[GLLB-SC] ordered Cs0.5Na0.5BiTi2O6 (Amm2), (001)-plane biaxial strain: -1.5%, cell clamped out of plane: calculated smallest valence-to-conduction band gap at the same k-point = 4.772 eV
[HSE06 hybrid DFT] anosovite-type Ta3N5, applied [001]–[010] shear of +4.5%: calculated smallest valence-to-conduction band gap at the same k-point = 2.428 eV